r2SCAN+rVV10 gives a (001)-oriented surface of CaNiSiH (space group #62) (without spin polarization) a surface energy σ of 1.06 J/m2.